Calculations on KUO₃ (Pm3̄m, #221) with r2SCAN (on a learned potential's structures, which DFT didn't relax again where its forces were small, with any size correction from that potential's own relaxations) yield a migration barrier for O by vacancies in all three directions of 0.93 eV. Calculations on YPaO4 (I41/amd) (ion: O, by: vacancy, directions: 3) with r2SCAN (on a learned potential's structures, which DFT didn't relax again where its forces were small, with any size correction from that potential's own relaxations) (remark: here with no correction for the supercell's size) yield a migration barrier for O by vacancies in all three directions of 0.45 eV. With r2SCAN+U (on a learned potential's structures, which DFT didn't relax again where its forces were small, with any size correction from that potential's own relaxations), we obtain for K₇CuTa₈O₂₄ (P4mm, #99) (ion: O, by: vacancy, directions: 3) (remark: here with no correction for the supercell's size) a migration barrier for O by vacancies in all three directions of 1.05 eV. With r2SCAN+U (on a learned potential's structures, which DFT didn't relax again where its forces were small, with any size correction from that potential's own relaxations), we obtain for MoO₃ (molybdenum trioxide) (P6₃, #173) (ion: O, by: vacancy, directions: 3) (remark: here with no correction for the supercell's size) a migration barrier for O by vacancies in all three directions of 0.88 eV.